First-principles data

HSE06 run on W3MoS4Te4, S-site Se (site 2 of 2) in a sheet, 1 out of 12 finished: ionization energy = 5.40 eV